DFT results

formula; symmetry; theory; B_0 [GPa]
Y2ZnAl; P4/mmm, tetragonal; PET-OMAD-S (machine-learned potential); 60
Cd3Zn2STe4; R3m, rhombohedral; PBEsol; 47
Sr3CuAg2As3; R32, rhombohedral; PET-OMat-S (machine-learned potential); 49
Mo7Rh; P4/mmm, tetragonal; MACE-MPA-0 (machine-learned potential); 267
Ti4Bi2SbAs5; Pm, monoclinic; PBEsol; 108
MgCd2S3; Immm, orthorhombic; PET-OMAD-S (machine-learned potential); 79
LaPd3Si; P4mm, tetragonal; MACE-MPA-0 (machine-learned potential); 106
YPSe4; P-1; rVV10; 23
AgIn2; Fm-3m, cubic; PBEsol; 57
SiSb2Se4; R-3m; rev-vdW-DF2; 40
Cs2K2BeSb2; R-3m, rhombohedral; PET-MAD-S 1.6 (machine-learned potential); 12
ZnPbBi2; I-42d; PBEsol; 37
Ba6ZrSe6S2; I4/mmm, tetragonal; PBEsol; 39
SnCGeSi5; Pmm2; PET-OMat-S (machine-learned potential); 81
La2Ni3Ga; P-6m2; SevenNet-l3i5 (machine-learned potential); 84
RbLi2Sb; R-3m, rhombohedral; MACE-MPA-0+D3(BJ) (machine-learned potential); 23